## Cu1 O3 Si1 [Pmma]
r2SCAN+D3(BJ) results
remark: not the ground state
net magnetic moment μ: 0.20 μB per atom

## Sr6AlFeO2 [Fm-3m], -1% uniaxial strain along [111]
optB88-vdW+U results
net magnetic moment μ: 0.19 μB per atom

## L12 CrPd3 [Pm-3m], +6.75% shear strain between [110] and [001]
r2SCAN meta-GGA results
remark: not the ground state
net magnetic moment μ: 0.80 μB per atom

## VRuPtAu [Pmmm], +3% biaxial strain in the (100) plane, other dimensions held
SOGGA results
net magnetic moment μ: 0.10 μB per atom